ScVO4 (#13) by rev-vdW-DF2+U → average electron effective mass 2.39 mₑ
Cu2CdSiSeTe3 (Cm) by BLYP → average electron effective mass 0.06 mₑ
Hg4SnPb3S4 (#156) by r2SCAN meta-GGA → average electron effective mass 0.24 mₑ
K2HgSnSSe3 (Cm) by DFT (PBEsol) → average electron effective mass 0.18 mₑ